Q: What does HSE06 give for Bi3AlTeCl4 (R-3m)?
A: The theoretical band gap is 1.8 eV.

Task: estimate the HSE06 result for Re3Se3SBr (P-1).
Answer: theoretical band gap 1.6 eV

Q: What does DD-r2SCANH give for Be4OF6 (P42/nmc)?
A: The theoretical band gap is 13.9 eV.

Task: estimate the HSE06 result for RbAuS2 (Pmmm).
Answer: theoretical band gap 1.4 eV

Task: estimate the HSE06 result for Sc2ICl2 (C2/m).
Answer: theoretical band gap 0.9 eV

Task: estimate the r2SCAN result for GaScRb2F6 (Fm-3m).
Answer: theoretical band gap 4.6 eV

Task: estimate the r2SCAN+rVV10 result for Be2LiNaN2 (P-1).
Answer: theoretical band gap 2.3 eV

Q: What does HSE06 give for Cu2NbPN4 (Pc)?
A: The theoretical band gap is 2.2 eV.